First-principles data

We ran HSE06 on Co₂BO₃F in R3̄c (remark: not the ground state) and found that its E_f is -2.2 eV atom⁻¹.
When Hg2MgSeTe2 in P3m1 is calculated with TM, the E_f is -0.4 eV atom⁻¹.
When CsNa₂TaSe₃O in Cm is calculated with SevenNet-0+D3(BJ) (machine-learned potential), the E_f is -1.4 eV atom⁻¹.
When LaCuN3 in R-3m is calculated with AM05, the E_f is 0.2 eV atom⁻¹.
We ran PET-OMAD-S (machine-learned potential) on RhCuZn4 in C2/m and found that its E_f is -0.2 eV atom⁻¹.
We ran BEEF-vdW on Y₆P₂SbAs₃ in Cm (remark: doubtful: it includes the strain energy of another functional's geometry) and found that its E_f is -1.5 eV atom⁻¹.
We ran AM05 on PbBiAsO₅ in P1̄ (remark: doubtful: it includes the strain energy of another functional's geometry) and found that its E_f is -1.1 eV atom⁻¹.
When MgTiRh4Zn2 in P4/mmm is calculated with PBEsol, the E_f is -0.6 eV atom⁻¹.
We ran r2SCAN+rVV10 on Hf₄SnSe₈Te₂ in P3m1 and found that its E_f is -1.2 eV atom⁻¹.
We ran PBEsol on AlGaO3 in C2/c and found that its E_f is -2.6 eV atom⁻¹.
When VTaMoMn in P4₂/mmc is calculated with r2SCAN (remark: doubtful: a missing or small moment may come from starting with too little spin, or none), the E_f is 0.0 eV atom⁻¹.
When Ni₃Ag₅ in Cmmm (spins ferromagnetic) is calculated with r2SCAN (remark: doubtful: it includes the strain energy of another functional's geometry), the E_f is 0.3 eV atom⁻¹.
We ran r2SCAN on Mn₃Co in P6₃/mmc and found that its E_f is 0.4 eV atom⁻¹.
When LaPdCuZn in R3m is calculated with WC (remark: doubtful: it includes the strain energy of another functional's geometry), the E_f is -0.4 eV atom⁻¹.
We ran RPA@PBEsol on ScMnSi in P4/nmm (remark: doubtful: it includes the strain energy of another functional's geometry) and found that its E_f is -0.6 eV atom⁻¹.
We ran mBEEF on Ta₂IrCo₃Ni₂ in Cmmm (remark: doubtful: it includes the strain energy of another functional's geometry) and found that its E_f is -0.3 eV atom⁻¹.
We ran HSE06 on La₃YAu₄Pb₄ in C2/m and found that its E_f is -0.8 eV atom⁻¹.
We ran SevenNet-0 (machine-learned potential) on Ti₃Rh₂NiGa₂Al in Amm2 and found that its E_f is -0.7 eV atom⁻¹.
We ran MACE-MPA-0 (machine-learned potential) on NbO₂ in Fm3̄m and found that its E_f is -2.4 eV atom⁻¹. As measured, NbO2 (I41/a) has a formation enthalpy of -796.2 kJ/mol, or -2.751 eV/atom (298 K).
We ran PBEsol+D3(BJ) on Hg2Zn5S7 in R3m (remark: doubtful: it includes the strain energy of another functional's geometry) and found that its E_f is -0.6 eV atom⁻¹.
When TiIr₂ in Fd3̄m is calculated with OFR2, the E_f is -0.4 eV atom⁻¹.
When ZrW2Se8 in P-3m1 is calculated with r2SCAN+rVV10 (remark: doubtful: it includes the strain energy of another functional's geometry), the E_f is -0.3 eV atom⁻¹.
When TiVN2 in R-3m is calculated with PBEsol, the E_f is -1.6 eV atom⁻¹.
When Mg3Zn3S2Se4 in P3m1 is calculated with PBEsol, the E_f is -1.0 eV atom⁻¹.